First-principles data

Compound; Space group; Theory; Highest spin moment in any atom-centred sphere [μ_B]
MgMn3F8; Pm-3m, no. 221; r2SCAN+U; 4.39
Cu2FeInTe4; I-4, no. 82; r2SCAN+rVV10; 3.48